Computed values

When weissbergite (TlSbS2) is calculated with r2SCAN+rVV10, the pressure coefficient of the band gap dE_g/dP is -162 meV/GPa, the computed derivative of the band gap with respect to ln V is 4.16 eV, the computed volume deformation potential of the minimum direct band gap is 3.95 eV and the bulk modulus (K) is 25.6 GPa.